Calculated properties

At the r2SCAN+rVV10 level, CsGdHgS3 (Cmcm) shows a mean atomic volume of 28.4 Å^3/atom. At the r²SCAN level, tetragonal LuMg₂In (P4/mmm) shows a mean atomic volume of 23.2 Å^3/atom.